First-principles data

| Compound | Space group | System | Theory | Density of states within about 0.2 eV of the Fermi energy [states/eV per atom] |
|---|---|---|---|---|
| Sc4Ir2Si | - | (0001) thin film, about 15 Å thick (on the ordered crystal's own axes) | DFT-LDA | 0.555 |
| LaIrZn | Pnma | (001) surface, 12.3 Å film | HSE06 hybrid DFT | 0.385 |